Calculated properties

DFT-r2SCAN run on Ga16BiAs15 in I-43m finished: electronic contribution to the dielectric constant from r2SCAN = 12.43
DFT-r2SCAN run on BaHfSe3 in #62 finished: electronic contribution to the dielectric constant from r2SCAN = 7.34
DFT-r2SCAN run on TlBaBiWO6 in R3 finished: electronic contribution to the dielectric constant from r2SCAN = 5.83
DFT-r2SCAN run on BeZnPo2 in #122 finished: electronic contribution to the dielectric constant from r2SCAN = 9.71
DFT-r2SCAN run on PtZnAl4As4 in #82 finished: electronic contribution to the dielectric constant from r2SCAN = 14.34
DFT-r2SCAN run on Ca2CdAs2 in Cmc21 finished: electronic contribution to the dielectric constant from r2SCAN = 9.18
DFT-r2SCAN run on AgIn5S8 in #216 finished: electronic contribution to the dielectric constant from r2SCAN = 7.07
DFT-r2SCAN run on copper(I) hexafluorophosphate in #148 finished: electronic contribution to the dielectric constant from r2SCAN = 2.24
DFT-r2SCAN run on KLi2AgP2O7 in #20 finished: electronic contribution to the dielectric constant from r2SCAN = 2.64
DFT-r2SCAN run on ordered AlSb0.25As0.75 in #215 finished: electronic contribution to the dielectric constant from r2SCAN = 8.80
DFT-r2SCAN run on Ca11ZrC24 in #12 finished: electronic contribution to the dielectric constant from r2SCAN = 5.94
DFT-r2SCAN run on beta-silver gallium oxide finished: electronic contribution to the dielectric constant from r2SCAN = 4.77
DFT-r2SCAN run on Li3Cu(C6H4O3N)4·4H2O in #1 finished: electronic contribution to the dielectric constant from r2SCAN = 2.88
DFT-r2SCAN run on HfO2 in Pca21 finished: electronic contribution to the dielectric constant from r2SCAN = 4.70 [experiment: HfO2 (phase not stated): electronic permittivity = 4 (from refractive index squared)]
DFT-r2SCAN run on Ba8Bi8AtCl39 in P2 finished: electronic contribution to the dielectric constant from r2SCAN = 3.31
DFT-r2SCAN run on BaSr2Nb6F20 in #15 finished: electronic contribution to the dielectric constant from r2SCAN = 2.75